Simulation summary

Compound & Symmetry & Case & Theory & Remark & Result \\
\hline
HfZrO4 & Pc & Sr on Hf's site next to interstitial H, polar orthorhombic phase, Hf and Zr in alternate (001) planes, charge -3, atom: Hf with 1 H at 2.06 Å and 7 O at 2.10 to 2.35 Å, 2.1 Å from the defect & r2SCAN ΔSCF & such values missed their lab check, which had only other elements; the frozen core may make Hf's shifts 10 to 20% too large & Hf 4f binding energy shift with respect to the pristine bulk -0.50 eV; initial-state component of the hafnium 4f XPS chemical shift, referenced to the defect-free host -0.37 eV; screening contribution to the Hf 4f binding-energy shift with respect to the pristine crystal -0.13 eV \\
oxygen-vacancy–hydrogen complex near the interface of o-Hf$_{0.5}$Zr$_{0.5}$O$_{2}$(100) grown on a-SiO$_{2}$ & - & z = 5.7 Å into amorphous SiO$_{2}$, with z = 0 at interface 1 & HISS & one site in one model; the same calculation in HSE06 missed its lab check & (+1/0) charge transition level above the VBM of orthorhombic Hf$_{0.5}$Zr$_{0.5}$O$_{2}$ 4.83 eV; (0/-1) charge transition level above the VBM of orthorhombic Hf$_{0.5}$Zr$_{0.5}$O$_{2}$ 6.04 eV \\
ferroelectric Pca2_1 Hf$_{0.5}$Zr$_{0.5}$O$_{2}$(001) film sandwiched between Ta-terminated TaN(111) electrodes under short-circuit conditions & - & 8 cation planes thick, ordered alloy, rock-salt TaN strained to fit the film, abrupt single-domain model, polarization counted from cubic fluorite, with 1/2 N added for each outermost cation at its top interface, at the bottom electrode & PBEsol with a finer k-mesh on r2SCAN+rVV10 geometries & the same calculation in r2SCAN+rVV10 missed its lab check; an electrode reconstructed; includes any change in the interface's bonding & change in electron Schottky barrier height on polarization reversal (P away from minus toward the electrode) -0.69 eV \\
amorphous In-Zn oxide (In:Zn = 5:1) & - & O atom (of those within 4 Å) whose 1s level changes most at an O vacancy holding one H (charge +1) & HSE06 ΔSCF on r2SCAN geometries & not checked against measurements; a learned potential made the glass; some sites include a lasting rearrangement of the glass & 1σ of the O 1s CLS (N = 21 sites) 0.31 eV \\